DFT results

Compound, Symmetry, System, Theory, Longest distance from Ge to its first shell of neighbours [Å], Mean transverse strain [%]
Ge2N2O, Cmc21, +1% uniaxial strain along [010], DFT (PBEsol), 1.839, -0.141